First-principles data

| crystal | system | functional | minimum Ca–P interatomic distance in charge state +1 [angstrom] | Ca dopant offset from the lattice site at q = +1 [angstrom] | minimum Ca–P interatomic distance in charge state -1 [angstrom] | Ca dopant offset from the lattice site at q = -1 [angstrom] |
|---|---|---|---|---|---|---|
| zinc-blende BP | calcium substitutional on boron (Ca_B) | HSE | 2.38 | 0.87 | 2.45 | 0.84 |